Simulation summary

methylated amorphous SiO₂ with 2.8 × 10¹⁴ Si-CH₃/cm² and 1.4 × 10¹⁴ OH/cm² (SiOCH model), reaction O-H* + Ru(EtCp)2 → O-Ru(EtCp)* + EtCpH (Ru(EtCp)2 = bis(ethylcyclopentadienyl)ruthenium) at a full inhibitor layer of tris(dimethylamino)(methyl)silane (bound by SiMe(NMe2)3 + H* → SiC5H15N2* + C2H7N; 0.7 per nm²), 1.45 nm² cell
functional: optB88-vdW//r2SCAN+rVV10
remark: not checked against measurements; one patch of a glass that a learned potential made; the slab may have a lower form
ΔETS (vs. separated reactants): 1.32 eV
activation barrier relative to the adsorbed state: 2.24 eV
shift of the transition-state energy by the inhibitor, inhibited less uninhibited surface, each at its best site: 0.51 eV
final-state energy with products adsorbed, relative to reactants at infinite separation: 0.53 eV
reaction energy between isolated reactants and isolated products: 2.12 eV

amorphous Si3N4 with 4.3 NH2 and 4.3 NH per nm², carrying the product of Mo(C6H6)2 → Mo(C6H6)* + C6H6, reaction Mo(C6H6)* + H2 → MoH(C6H6·H)*, 1.16 nm² cell
functional: rev-vdW-DF2//r2SCAN+rVV10
remark: not checked against measurements; a lower path may exist; its edge-sharing tetrahedra may be unusually reactive; one patch of a glass that a learned potential made; the precursor's own reaction is doubtful; the slab has a lower form
ΔETS (vs. separated reactants): 0.79 eV

clean W(110), reaction MoOF4 → MoF4* + O* at a full inhibitor layer of butanethiol (bound by BuSH → C4H9* + S* + ½ H2; 2.7 per nm²), 1.48 nm² cell
functional: r2SCAN+rVV10
remark: not checked against measurements; an unconfirmed saddle; the inhibitors move aside, over an unknown barrier
ΔETS (vs. separated reactants): -2.20 eV
activation barrier relative to the adsorbed state: 0.67 eV
shift of the transition-state energy by the inhibitor, inhibited less uninhibited surface, each at its best site: 2.07 eV

clean Ru(0001), reaction Hf(NMe2)4 → Hf(NMe2)3* + NMe2* (Hf(NMe2)4 = tetrakis(dimethylamido)hafnium) at a full inhibitor layer of bis(dimethylamino)dimethylsilane (bound by SiMe2(NMe2)2 → SiC6H17N2* + ½ H2; 1.9 per nm²), 1.57 nm² cell
functional: r2SCAN+rVV10
remark: not checked against measurements; from a constrained structure, not a true saddle; the inhibitors move aside, over an unknown barrier
ΔETS (vs. separated reactants): 1.80 eV
activation barrier relative to the adsorbed state: 2.54 eV
shift of the transition-state energy by the inhibitor, inhibited less uninhibited surface, each at its best site: 5.00 eV